First-principles data

1. OsIr3Al4 (space group Im-3m), spin-orbit: if heavy: derived from the Boltzmann equation for a metal (on r²SCAN's electron-phonon coupling, with PBEsol's spin-orbit correction) electron thermal conductivity k_e at room temperature 313 W/(m·K)